First-principles data

LuGe2 (space group Cmcm) was studied in TASK (remark: not checked against measurements), where its total Fermi surface area, summed over both spins equals 23.9 Å⁻², its ⟨vF⟩ equals 9.60 ×10⁵ m/s and its density of states at the Fermi level equals 0.357 states/(eV atom).

LuSi (lutetium monosilicide) (space group Cmcm) was studied in DFT (r2SCAN) (remark: not checked against measurements), where its total Fermi surface area, summed over both spins equals 19.1 Å⁻², its ⟨vF⟩ equals 5.91 ×10⁵ m/s and its density of states at the Fermi level equals 0.416 states/(eV atom).

Within r²SCAN with spin–orbit coupling, S-phase Al2CuMg (remark: not checked against measurements) is found to have a total Fermi surface area, summed over both spins of 25.0 Å⁻², a ⟨vF⟩ of 10.6 ×10⁵ m/s and a density of states at the Fermi level of 0.263 states/(eV atom).

Within TASK, FeSi-type PdAl (remark: not checked against measurements) is found to have a total Fermi surface area, summed over both spins of 16.6 Å⁻², a ⟨vF⟩ of 7.15 ×10⁵ m/s and a density of states at the Fermi level of 0.233 states/(eV atom).

Within RPBE, L12 scandium trialuminide (remark: not checked against measurements) is found to have a total Fermi surface area, summed over both spins of 22.9 Å⁻², a ⟨vF⟩ of 8.72 ×10⁵ m/s and a density of states at the Fermi level of 0.328 states/(eV atom).

CuAu-type NbIr was studied in hybrid DFT (HSE06) (remark: not checked against measurements; the lattice has imaginary phonons at 295 K in one or more functionals), where its total Fermi surface area, summed over both spins equals 50.9 Å⁻², its ⟨vF⟩ equals 8.45 ×10⁵ m/s and its density of states at the Fermi level equals 0.650 states/(eV atom).

Within LAK, Ni2B (dinickel boride) (space group I4/mcm) (remark: not checked against measurements) is found to have a total Fermi surface area, summed over both spins of 39.4 Å⁻², a ⟨vF⟩ of 4.04 ×10⁵ m/s and a density of states at the Fermi level of 0.574 states/(eV atom).

B2 nickel beryllide was studied in DFT (PBEsol) (remark: not checked against measurements; the lattice has imaginary phonons at 295 K in one or more functionals), where its total Fermi surface area, summed over both spins equals 42.7 Å⁻², its ⟨vF⟩ equals 6.26 ×10⁵ m/s and its density of states at the Fermi level equals 0.656 states/(eV atom).

Mg2Ni3P (space group R-3m) was studied in hybrid DFT (HSE06) (remark: not checked against measurements), where its total Fermi surface area, summed over both spins equals 27.9 Å⁻², its ⟨vF⟩ equals 6.75 ×10⁵ m/s and its density of states at the Fermi level equals 0.399 states/(eV atom).

Within r²SCAN with spin–orbit coupling, rock-salt TiN (space group Fm-3m) (remark: not checked against measurements) is found to have a total Fermi surface area, summed over both spins of 50.9 Å⁻², a ⟨vF⟩ of 7.59 ×10⁵ m/s and a density of states at the Fermi level of 0.407 states/(eV atom).

half-Heusler MgPdSb was studied in DFT (r2SCAN) (remark: not checked against measurements), where its total Fermi surface area, summed over both spins equals 26.8 Å⁻², its ⟨vF⟩ equals 9.20 ×10⁵ m/s and its density of states at the Fermi level equals 0.400 states/(eV atom).

Within LAK, Pd2Be (space group I4/mmm) (remark: not checked against measurements) is found to have a total Fermi surface area, summed over both spins of 33.2 Å⁻², a ⟨vF⟩ of 9.77 ×10⁵ m/s and a density of states at the Fermi level of 0.265 states/(eV atom).

L21 MgNi2Sn was studied in LAK (remark: not checked against measurements), where its total Fermi surface area, summed over both spins equals 37.1 Å⁻², its ⟨vF⟩ equals 6.99 ×10⁵ m/s and its density of states at the Fermi level equals 0.484 states/(eV atom).

Within TASK, L21 Cu2ScAl (remark: not checked against measurements) is found to have a total Fermi surface area, summed over both spins of 24.6 Å⁻², a ⟨vF⟩ of 7.18 ×10⁵ m/s and a density of states at the Fermi level of 0.342 states/(eV atom).

LuOs2Si2 (space group I4/mmm) was studied in TASK (remark: not checked against measurements), where its total Fermi surface area, summed over both spins equals 25.7 Å⁻², its ⟨vF⟩ equals 5.68 ×10⁵ m/s and its density of states at the Fermi level equals 0.498 states/(eV atom).

Within DFT (PBEsol), C14 ScOs2 (remark: not checked against measurements) is found to have a total Fermi surface area, summed over both spins of 29.7 Å⁻², a ⟨vF⟩ of 3.62 ×10⁵ m/s and a density of states at the Fermi level of 0.923 states/(eV atom).

Within DFT (PBEsol), V3B2 (space group P4/mbm) (remark: not checked against measurements) is found to have a total Fermi surface area, summed over both spins of 23.4 Å⁻², a ⟨vF⟩ of 4.54 ×10⁵ m/s and a density of states at the Fermi level of 0.328 states/(eV atom).

cubic Laves phase Al2La (space group Fd-3m) was studied in hybrid DFT (HSE06) (remark: not checked against measurements), where its total Fermi surface area, summed over both spins equals 19.1 Å⁻², its ⟨vF⟩ equals 4.94 ×10⁵ m/s and its density of states at the Fermi level equals 0.661 states/(eV atom).

rocksalt niobium carbide was studied in TASK (remark: not checked against measurements), where its total Fermi surface area, summed over both spins equals 42.7 Å⁻², its ⟨vF⟩ equals 9.07 ×10⁵ m/s and its density of states at the Fermi level equals 0.332 states/(eV atom).

CaNi2Ge2 (space group I4/mmm) was studied in r²SCAN with spin–orbit coupling (remark: not checked against measurements), where its total Fermi surface area, summed over both spins equals 31.1 Å⁻², its ⟨vF⟩ equals 5.67 ×10⁵ m/s and its density of states at the Fermi level equals 0.583 states/(eV atom).

Within TASK, CrB-type ZrAl (remark: not checked against measurements) is found to have a total Fermi surface area, summed over both spins of 23.2 Å⁻², a ⟨vF⟩ of 5.88 ×10⁵ m/s and a density of states at the Fermi level of 0.522 states/(eV atom).

Within DFT (PBEsol), δ-AuSn (remark: not checked against measurements) is found to have a total Fermi surface area, summed over both spins of 27.9 Å⁻², a ⟨vF⟩ of 12.1 ×10⁵ m/s and a density of states at the Fermi level of 0.335 states/(eV atom).

Within LAK, LaPt (space group Cmcm) (remark: not checked against measurements) is found to have a total Fermi surface area, summed over both spins of 27.6 Å⁻², a ⟨vF⟩ of 6.39 ×10⁵ m/s and a density of states at the Fermi level of 0.734 states/(eV atom).

D019 MoIr3 was studied in LAK (remark: not checked against measurements), where its total Fermi surface area, summed over both spins equals 32.8 Å⁻², its ⟨vF⟩ equals 5.79 ×10⁵ m/s and its density of states at the Fermi level equals 0.555 states/(eV atom).

Within DFT (r2SCAN), D022 Al3Hf (TiAl3 prototype, Pearson symbol tI8) (remark: not checked against measurements) is found to have a total Fermi surface area, summed over both spins of 20.1 Å⁻², a ⟨vF⟩ of 7.80 ×10⁵ m/s and a density of states at the Fermi level of 0.290 states/(eV atom).

Within hybrid DFT (HSE06), LiPtGa2 (space group Fm-3m) (remark: not checked against measurements) is found to have a total Fermi surface area, summed over both spins of 28.1 Å⁻², a ⟨vF⟩ of 13.2 ×10⁵ m/s and a density of states at the Fermi level of 0.202 states/(eV atom).

Within hybrid DFT (HSE06), RhZn (space group Pm-3m) (remark: not checked against measurements) is found to have a total Fermi surface area, summed over both spins of 41.7 Å⁻², a ⟨vF⟩ of 9.64 ×10⁵ m/s and a density of states at the Fermi level of 0.370 states/(eV atom).

Within DFT (PBEsol), Ta2Be (space group I4/mcm) (remark: not checked against measurements) is found to have a total Fermi surface area, summed over both spins of 28.9 Å⁻², a ⟨vF⟩ of 4.08 ×10⁵ m/s and a density of states at the Fermi level of 0.774 states/(eV atom).

D022 vanadium trialuminide (TiAl3 prototype, Pearson symbol tI8) was studied in hybrid DFT (HSE06) (remark: not checked against measurements), where its total Fermi surface area, summed over both spins equals 1.94 Å⁻², its ⟨vF⟩ equals 3.44 ×10⁵ m/s and its density of states at the Fermi level equals 0.102 states/(eV atom).

Within DFT (PBEsol), half-Heusler MgAuSn (space group F-43m) (remark: not checked against measurements) is found to have a total Fermi surface area, summed over both spins of 25.4 Å⁻², a ⟨vF⟩ of 10.8 ×10⁵ m/s and a density of states at the Fermi level of 0.339 states/(eV atom).

Within r²SCAN with spin–orbit coupling, Ta (tantalum) (space group Im-3m) (remark: not checked against measurements) is found to have a total Fermi surface area, summed over both spins of 70.1 Å⁻², a ⟨vF⟩ of 6.73 ×10⁵ m/s and a density of states at the Fermi level of 1.25 states/(eV atom).

Within RPBE, FeSi-type cobalt monosilicide (remark: not checked against measurements) is found to have a total Fermi surface area, summed over both spins of 3.05 Å⁻², a ⟨vF⟩ of 1.68 ×10⁵ m/s and a density of states at the Fermi level of 0.172 states/(eV atom).